- FeIr5 (P4/mmm): r2SCAN plasma energy ħω_p 6.06 eV, v_F,rms 4.90 ×10⁵ m/s, ρ·λ 7.21 ×10⁻¹⁶ Ω m², ħω_p,min 4.47 eV, largest principal plasma frequency 6.72 eV, ρλ along the most favorable axis 6.08 ×10⁻¹⁶ Ω m²
- Ca2RhAg (Fm-3m): r2SCAN plasma energy ħω_p 3.55 eV, v_F,rms 6.13 ×10⁵ m/s, ρ·λ 25.1 ×10⁻¹⁶ Ω m²